Calculated properties

(CNCl)3(CO2) (Pmm2) by r²SCAN -> magnetic moment 0.00 μB per atom
Ga<sub>4</sub>CsAs<sub>3</sub>S<sub>2</sub> (P-4m2, No. 115) by r2SCAN+rVV10 -> magnetic moment 0.00 μB per atom
CaThSe<sub>3</sub> (calcium thorium selenide) (R-3, No. 148) by rev-vdW-DF2 -> magnetic moment 0.00 μB per atom
hexagonal Laves phase Co<sub>3</sub>Mn<sub>2</sub>Ge by r²SCAN -> magnetic moment 2.13 μB per atom
intermetallic Ba<sub>2</sub>RhZn<sub>3</sub> (P6<sub>3</sub>/mmc, No. 194) by r²SCAN -> magnetic moment 0.00 μB per atom
TlAgSe (thallium silver selenide) (P4/nmm, No. 129) by r²SCAN -> magnetic moment 0.00 μB per atom
CPNF<sub>2</sub> (P2<sub>1</sub>/m, No. 11) by r2SCAN+rVV10 -> magnetic moment 0.00 μB per atom
thallium bismuth selenide (R-3m, No. 166) by r2SCAN+rVV10 -> magnetic moment 0.00 μB per atom
Rb<sub>4</sub>Sn<sub>3</sub>Br<sub>12</sub> (rubidium tin bromide) (R-3, No. 148) by r2SCAN+rVV10 -> magnetic moment 0.00 μB per atom
BaOsNbO<sub>6</sub> (barium osmium niobium oxide) (P312, No. 149) by r2SCAN+rVV10 -> magnetic moment 0.00 μB per atom
Si<sub>6</sub>C<sub>8</sub>N<sub>3</sub>F<sub>15</sub> (P-3, No. 147) by r2SCAN+rVV10 -> magnetic moment 0.00 μB per atom
SrCaGa2Al2 (P-6m2) by r²SCAN -> magnetic moment 0.00 μB per atom
Zr2TiP2Br2 (R-3m) by r2SCAN+rVV10 -> magnetic moment 0.00 μB per atom
full-Heusler MnCo<sub>2</sub>Sb by r²SCAN -> magnetic moment 1.50 μB per atom
ZnSrSi<sub>2</sub>N<sub>4</sub> (P6<sub>3</sub>22, No. 182) by r²SCAN -> magnetic moment 0.00 μB per atom
AlLiSeBr<sub>2</sub> (Cc, No. 9) by r²SCAN -> magnetic moment 0.00 μB per atom
LaPt3 (R-3m) by GGA-PBE -> magnetic moment 0.00 μB per atom
RbMnO<sub>2</sub> (rubidium manganese oxide) (Pnma, No. 62) by r²SCAN -> magnetic moment 1.00 μB per atom
MnCl (P-3m1) by r2SCAN+U+rVV10 -> magnetic moment 0.00 μB per atom
lacunar spinel Ti<sub>4</sub>GaS<sub>8</sub> by GGA-PBE -> magnetic moment 0.00 μB per atom
wurtzite lithium fluoride (P6<sub>3</sub>mc, No. 186) by r²SCAN -> magnetic moment 0.00 μB per atom
AuPb<sub>2</sub>Br<sub>3</sub>F<sub>2</sub> (Cmcm, No. 63) by r2SCAN+rVV10 -> magnetic moment 0.00 μB per atom
CaZnSb (calcium zinc antimonide) (P-6m2, No. 187) by r²SCAN -> magnetic moment 0.00 μB per atom
Rb2AgCoCl6 (C2/m) by r2SCAN+U+rVV10 (remark: the magnetic order is undecided) -> magnetic moment 0.00 μB per atom
Zr8B3 (I4/mmm) by r²SCAN -> magnetic moment 0.34 μB per atom
LiGe<sub>2</sub>N<sub>3</sub> (Cc, No. 9) by r²SCAN -> magnetic moment 0.00 μB per atom
RbSbS2 (R-3m) by r²SCAN -> magnetic moment 0.00 μB per atom
intermetallic Mn<sub>2</sub>FePd<sub>6</sub>Cu (I-4m2, No. 119) by r²SCAN -> magnetic moment 0.00 μB per atom
CsYHgSe<sub>3</sub> (cesium yttrium mercury selenide) (Cmcm, No. 63) by GGA-PBE -> magnetic moment 0.00 μB per atom
CaNiO<sub>3</sub> (calcium nickel oxide) (P6<sub>3</sub>/mmc, No. 194) by r2SCAN+U -> magnetic moment 0.00 μB per atom
Pt<sub>3</sub>Si (platinum silicide) (I4/mcm, No. 140) by r²SCAN -> magnetic moment 0.00 μB per atom
vanadium(III) oxybromide (Pmmn, No. 59) by r2SCAN+rVV10 -> magnetic moment 0.00 μB per atom